First-principles data

formula	system	functional	remark	closest silicon–selenium distance, charge state -2 [Å]
α-germanium monoselenide	Si interstitial defect (Si_i)	HSE06	this charge state isn't settled	2.24